First-principles data

[PBEsol] tetragonal AgGaTe₂ (silver gallium telluride) (I4̄2d, #122), Se-for-Ga substitution, 1 out of 8: lattice constant a = 6.274 Å, lattice constant c = 12.26 Å, mean distance from the doped site to its 4 nearest neighbours = 2.877 Å, change in volume per atom = 1.172 %
[r²SCAN] rhombohedral ordered IrAsTe₀.₇₅Se₀.₂₅ (R3, #146): formation energy = -0.5 eV per atom
[optB88-vdW] trigonal ordered Ga₁.₅Al₁.₅N₂As (P3m1, #156): density of states within about 0.4 eV of the Fermi level = 0.113 states/eV per atom
[r²SCAN] Zr3Ti2Ir3 (P63/mcm): formation energy = -0.9 eV per atom